First-principles data

With r2SCAN + transition-state theory, we obtain for low-density a-InGaZnO4 (5.53 g/cm³) with interstitial H (independent structural model 8 with 168 atoms) (remark: a learned potential made the glass; the activation energy is too high, to judge by measurements) a diffusion activation energy of the defect (charge state +1, 100–400 °C) of 1.32 eV and an Arrhenius pre-exponential of the diffusivity as log10(D0 in cm²/s), q = +1, T = 100–400 °C of -1.1.